low quartz (SiO₂), complex formed by a carbon substitutional on silicon and a copper interstitial, charge +2, spin 1/2, about C1 symmetry, nucleus: O with 2 Si at 1.62 to 1.64 Å, 2.49 Å from the atom with the most spin by PBEsol on HSE06 geometries => ¹⁷O isotropic hyperfine coupling constant -8.28 MHz, axial component of the ¹⁷O hyperfine tensor, (A∥ − A_iso)/2 -2.50 MHz, quadrupolar coupling constant χ of oxygen-17 -4.60 MHz, net spin within the atom's Voronoi cell 0.013 electrons
monoclinic HfO₂ in P2₁/c, monoclinic, gold substitutional on hafnium, charge +2, spin 1/2, about C1 symmetry, nucleus: O with 1 Au at 2.07 Å and 3 Hf at 2.23 to 2.54 Å, 2.55 Å from the atom with the most spin by r2SCAN on HSE06 geometries (remark: in a test radical the isotropic part was over 25% off the all-electron value) => ¹⁷O isotropic hyperfine coupling constant -13.2 MHz, axial component of the ¹⁷O hyperfine tensor, (A∥ − A_iso)/2 -10.5 MHz